- Zr<sub>6</sub>RhAl<sub>2</sub> (space group P-62m): r2SCAN+SOC density of states within about 0.4 eV of the Fermi level 0.960 states/eV per atom
- C15 TiCo<sub>2</sub> (space group Fd-3m), Co-site Nb (NbCo), 1 in every 16 substituted: LDA density of states within about 0.4 eV of the Fermi level 1.393 states/eV per atom
- Cr<sub>3</sub>Ga<sub>4</sub> (space group C2/m), Cr-site vanadium (next to 5 Cr and 7 Ga), 1 in every 18 substituted: PBEsol density of states within about 0.4 eV of the Fermi level 0.689 states/eV per atom
- Ba2CuGa7 (space group P4mm): EV93 (remark: doubtful) density of states within about 0.4 eV of the Fermi level 0.350 states/eV per atom
- Ni<sub>6</sub>SnSe<sub>2</sub> (space group Cm), Sn-site Bi (BiSn), 1 in every 4 substituted: SOGGA density of states within about 0.4 eV of the Fermi level 0.762 states/eV per atom
- PdSi2P3 (space group Imm2): HSE06 density of states within about 0.4 eV of the Fermi level 0.095 states/eV per atom
- Ca4ZnAl (space group P4/mmm), neutral Al-on-Zn antisite, 24-atom cell: mBEEF density of states within about 0.4 eV of the Fermi level 0.643 states/eV per atom
- Nb<sub>4</sub>Al<sub>2</sub>CN (space group P-3m1), Nb-site Bi (BiNb) (next to 3 C), 1 in every 16 substituted: r2SCAN density of states within about 0.4 eV of the Fermi level 0.394 states/eV per atom